Computed values

* gaseous NbMe2⁺, triplet, cation of: dimethylniobium: ωB97X-D3(BJ) Hirshfeld atomic charge of Nb 1.01 e, stockholder (Hirshfeld) charge on each methyl ligand 0.00 e, Hirshfeld ρs(Nb) 1.91, Hirshfeld spin on each CH₃ ligand 0.04